Calculated properties

r2SCAN on r2SCAN+rVV10 geometries run on pristine Mo(110), surface Mo atom (bonded to 10 Mo, and to Ta and Cl of the adsorbate; level with the adsorbate-free surface's top heavy atom; one of 2 alike) beside the adsorbed product of the step TaCl5 → TaCl4* + Cl*, coverage 0.89 per nm² (remark: the product may have lower forms) finished: ground-state Bader charge of Mo = 0.08 e, Q_Bader of Mo (final state, incl. core-hole charge) = -0.39 e